Computed values

r2SCAN+rVV10 run on amorphous Al2O3 with 7.2 OH per nm², tricarbonyl(trimethylenemethane)ruthenium adsorbed on a full inhibitor layer of ethanol (bound by EtOH + OH* → C2H5O* + H2O; 5.4 per nm²), less one molecule per cell,, 1.11 nm² cell (remark: one patch of a glass that a learned potential made; the slab has a lower form) finished: nearest-neighbour distance from the molecule's O to surface Al = 2.31 Å, Ru height of the precursor above the pristine layer's top heavy atom = 1.2 Å, net Bader charge of the adsorbed molecule = -0.02 e